First-principles data

monoclinic hafnium oxide, Hf-site Ti, total magnetic moment 1 μB for q = -1 and 2 μB for q = -2 / DD-r2SCAN (remark: the host also self-traps holes; such values missed their lab check) / full width at half maximum of the emission band at 0 K for hole capture at charge -2: 0.58 eV
4H-SiC (space group P63mc), Mo on Si's site, on the quasi-cubic site of Si, net spin 2 μB at charge 0 and 3 μB at charge -1 / DD-r2SCAN (remark: the spin is unsure; such values missed their lab check) / full width at half maximum of the emission band at 0 K for hole capture at charge -1: 0.38 eV
wurtzite GaN (space group P63mc), interstitial W, net spin 0 μB at charge +6 and 1 μB at charge +5, in a metastable form at charge +5 / DFT-HSE06 (remark: the same atoms are lower as another defect; an unsure charge correction; such values missed their lab check) / spectral width of the emission at T = 0 K (e⁻ capture, initial q = +6): 0.38 eV
monoclinic gallium oxide, C interstitial, spin-polarized, total moment 1 μB at charge state +1 and 0 μB at charge state 0, not the lowest-energy structure but a metastable one at charge state +1 / HISS (remark: one charge is never the lowest (negative U); the host also self-traps holes; such values missed their lab check) / full width at half maximum of the emission band at 0 K for hole capture at charge 0: 0.59 eV
C (carbon) (space group #227), substitutional Ru atom, total magnetic moment 0 μB for q = 0 and 1 μB for q = -1 / DFT-r2SCAN (remark: one charge would lose its carrier to a band; such values missed their lab check) / full width at half maximum of the emission band at 0 K for hole capture at charge -1: 0.25 eV
α-Al2O3 (space group R-3c), interstitial Au, net spin 0 μB at charge +1 and 1 μB at charge 0, in a metastable form at charge +1 / DFT-r2SCAN (remark: one charge is never the lowest (negative U); such values missed their lab check) / spectral width of the emission at T = 0 K (e⁻ capture, initial q = +1): 0.61 eV / full width at half maximum of the emission band at 0 K for hole capture at charge 0: 0.59 eV
diamond-cubic germanium (space group #227), substitutional Se atom, total magnetic moment 0 μB for q = +2 and 1 μB for q = +1 / DFT-HSE06 (remark: such values missed their lab check) / spectral width of the emission at T = 0 K (e⁻ capture, initial q = +2): 0.05 eV / full width at half maximum of the emission band at 0 K for hole capture at charge +1: 0.05 eV
sinoite (disilicon dinitride oxide), Si-site Zn, spin-polarized, total moment 2 μB at charge state 0 and 1 μB at charge state -1, not the lowest-energy structure but a metastable one at charge state -1 / DD-r2SCAN (remark: such values missed their lab check) / spectral width of the emission at T = 0 K (e⁻ capture, initial q = 0): 0.66 eV / full width at half maximum of the emission band at 0 K for hole capture at charge -1: 0.61 eV
β-silicon nitride (space group #176), Ir interstitial, total magnetic moment 2 μB for q = +1 and 1 μB for q = 0 / HISS (remark: such values missed their lab check) / spectral width of the emission at T = 0 K (e⁻ capture, initial q = +1): 0.40 eV / full width at half maximum of the emission band at 0 K for hole capture at charge 0: 0.48 eV
zinc-blende SiGe, Si-site Hg, atomically ordered alloy, net magnetization 1 μB/cell (q = -1), 0 μB/cell (q = -2) / DFT-HSE06 (remark: such values missed their lab check) / spectral width of the emission at T = 0 K (e⁻ capture, initial q = -1): 0.11 eV
α-quartz silica (space group #154), Si vacancy, spin-polarized, total moment 1 μB at charge state -3 and 0 μB at charge state -4, not the lowest-energy structure but a metastable one at charge state -3 / DFT-r2SCAN (remark: an unsure charge correction; less sure for a partly filled level; such values missed their lab check) / spectral width of the emission at T = 0 K (e⁻ capture, initial q = -3): 0.58 eV / full width at half maximum of the emission band at 0 K for hole capture at charge -4: 0.56 eV
zinc-blende GaP (space group F-43m), Au on Ga's site, net spin 3 μB at charge +1 and 2 μB at charge 0 / DFT-r2SCAN (remark: the spin is unsure; a lower electronic state was found; one charge would lose its carrier to a band; such values missed their lab check) / spectral width of the emission at T = 0 K (e⁻ capture, initial q = +1): 0.12 eV